Calculations on an O atom (bonded to 3 Ga; 3.18 Å from the defect) at an O vacancy (charge +2; the missing O was bonded to 3 Ga; nearest metals Ga at 1.9 Å, Ga at 2.2 Å, Ga at 2.3 Å, Ga at 3.0 Å and Ga at 3.5 Å) in a-GaZnO (Ga:Zn = 5:1) with LAK on r²SCAN geometries (remark: such values missed their lab check; a learned potential made the glass) yield a ¹⁷O quadrupole coupling C_Q (eQV_zz/h) of 5.85 MHz.
With LAK on r²SCAN geometries, we obtain for an O atom (bonded to 1 In, 1 Ga and 2 Zn; to 1 In, 1 Ga and 1 Zn without the defect; 2.27 Å from the defect) at interstitial H (charge -1; as H on metal; nearest metals Ga at 1.7 Å, Ga at 1.8 Å, Ga at 2.6 Å, Zn at 2.7 Å and In at 3.1 Å) in non-crystalline In–Ga–Zn oxide with [In]:[Ga]:[Zn] = 1:4:1 (remark: such values missed their lab check; a learned potential made the glass; usually not the lowest form at this charge) a ¹⁷O quadrupole coupling C_Q (eQV_zz/h) of 3.42 MHz.
Calculations on an O atom (bonded to 4 Zn; 3.86 Å from the defect) at an O vacancy holding one H (charge -1; as H on metal; the missing O was bonded to 1 In and 3 Zn; nearest metals Zn at 1.3 Å, In at 2.0 Å, Zn at 2.1 Å, Zn at 2.3 Å and Zn at 3.1 Å) in a-InZnO (In:Zn = 1:3) with LAK on r²SCAN geometries (remark: such values missed their lab check; a learned potential made the glass; it may ionize in a larger cell; metals trap two of the electrons, and in HSE06 such forms are almost never as stable as charge +1) yield a ¹⁷O quadrupole coupling C_Q (eQV_zz/h) of 2.11 MHz.
With LAK on r²SCAN geometries, we obtain for an O atom (bonded to 2 In and 2 Ga; to 1 In and 2 Ga without the defect; 2.55 Å from the defect) at an O vacancy (charge 0; the missing O was bonded to 2 In and 2 Ga; nearest metals Ga at 1.7 Å, Ga at 1.8 Å, In at 2.0 Å, In at 2.4 Å and In at 3.5 Å) in non-crystalline In–Ga–Zn oxide with [In]:[Ga]:[Zn] = 3:2:1 (remark: such values missed their lab check; a learned potential made the glass; includes a lasting rearrangement of the glass) a ¹⁷O quadrupole coupling C_Q (eQV_zz/h) of -3.34 MHz.
Calculations on an O atom (bonded to 2 In and 1 Zn; 2.90 Å from the defect) at an O vacancy holding one H (charge -1; as H on metal; the missing O was bonded to 4 In; nearest metals In at 1.7 Å, In at 1.8 Å, In at 2.2 Å, In at 2.4 Å and Zn at 3.2 Å) in amorphous In-Ga-Zn oxide (In:Ga:Zn = 5:1:3) with HSE06 on r²SCAN geometries (remark: such values missed their lab check; a learned potential made the glass; it may ionize in a larger cell; metals trap two of the electrons, and in HSE06 such forms are almost never as stable as charge +1; the sign means little, as η is near 1) yield a ¹⁷O quadrupole coupling C_Q (eQV_zz/h) of 4.66 MHz.
Calculations on an O atom (bonded to 1 In and 2 Zn; 3.41 Å from the defect) at an O vacancy with one H 2.0 Å away (charge -1; as H on metal; the missing O was bonded to 1 In and 3 Zn; the metals nearest to the vacant site are In at 1.6 Å, Zn at 1.9 Å, Zn at 2.1 Å, Zn at 2.6 Å and Zn at 3.3 Å) in a-InZnO (In:Zn = 1:1) with LAK on r²SCAN geometries (remark: such values missed their lab check; a learned potential made the glass; it may ionize in a larger cell; metals trap two of the electrons, and in HSE06 such forms are almost never as stable as charge +1) yield a ¹⁷O quadrupole coupling C_Q (eQV_zz/h) of 2.27 MHz.
Calculations on an O atom (bonded to 1 In and 2 Zn; 2.95 Å from the defect) at interstitial H (charge -1; as a hydroxyl; nearest metals Zn at 2.5 Å, In at 2.6 Å, Zn at 2.9 Å, In at 2.9 Å and Zn at 3.4 Å) in amorphous In-Ga-Zn oxide (In:Ga:Zn = 1:1:4) with LAK on r²SCAN geometries (remark: such values missed their lab check; a learned potential made the glass; metals trap two of the electrons, and in HSE06 such forms are almost never as stable as charge +1; includes a lasting rearrangement of the glass) yield a ¹⁷O quadrupole coupling C_Q (eQV_zz/h) of 4.45 MHz.
Calculations on an O atom (bonded to 2 Ga at 1.83 to 1.89 Å) in non-crystalline In–Ga–Zn oxide with [In]:[Ga]:[Zn] = 2:3:1 (defect-free, quenched sample 7) with r2SCAN meta-GGA (remark: such values missed their lab check; a learned potential made the glass) yield a ¹⁷O quadrupole coupling C_Q (eQV_zz/h) of -4.61 MHz and an electric field gradient asymmetry parameter of 0.69.
With LAK on r²SCAN geometries, we obtain for an O atom (bonded to 1 In, 1 Ga and 1 Zn; 2.67 Å from the defect) at an O vacancy holding one H (charge -1; as H on metal; the missing O was bonded to 2 Ga and 1 Zn; nearest metals Ga at 1.5 Å, Ga at 1.7 Å, Zn at 2.3 Å, Ga at 3.2 Å and Ga at 3.3 Å) in amorphous In-Ga-Zn oxide (In:Ga:Zn = 1:3:2) (remark: such values missed their lab check; a learned potential made the glass; metals trap two of the electrons, and in HSE06 such forms are almost never as stable as charge +1) a ¹⁷O quadrupole coupling C_Q (eQV_zz/h) of 5.50 MHz.
With HSE06 on r²SCAN geometries, we obtain for an O atom (bonded to 4 In at 2.15 to 2.32 Å) in a-InGaO (In:Ga = 2:1) (defect-free, quenched sample 8) (remark: such values missed their lab check; a learned potential made the glass) a ¹⁷O quadrupole coupling C_Q (eQV_zz/h) of -3.07 MHz.
With LAK on r²SCAN geometries, we obtain for an O atom (bonded to 2 In and 1 Ga; 3.66 Å from the defect) at an O vacancy holding two H (charge +2; as one H on metal and a hydroxyl; the missing O was bonded to 3 In and 1 Zn; nearest metals Zn at 1.9 Å, In at 2.1 Å, In at 2.2 Å, Ga at 3.7 Å and In at 3.8 Å) in non-crystalline In–Ga–Zn oxide with [In]:[Ga]:[Zn] = 2:1:2 (remark: such values missed their lab check; a learned potential made the glass) a ¹⁷O quadrupole coupling C_Q (eQV_zz/h) of 4.68 MHz.
With LAK on r²SCAN geometries, we obtain for an O atom (bonded to 1 Ga and 2 Zn; 3.56 Å from the defect) (the lower in coupling of 2 such) at an O vacancy holding one H (charge +1; as H on metal; the missing O was bonded to 2 Ga and 1 Zn; nearest metals Ga at 1.8 Å, Zn at 2.0 Å, Ga at 2.8 Å, Ga at 3.5 Å and Ga at 3.6 Å) in a-GaZnO (Ga:Zn = 1:1) (remark: such values missed their lab check; a learned potential made the glass) a ¹⁷O quadrupole coupling C_Q (eQV_zz/h) of 3.47 MHz.